NbOI2-type TaOClBr monolayer with Cl-bridged metal dimers (Cl and Br alternating on the bridges), structure relaxed starting from a polar configuration by DFT (PBEsol) (remark: the same calculation in r2SCAN+rVV10 missed its lab check; it has no polar well) -> polar displacement of the metals along the metal-oxygen chain axis 0.000 Å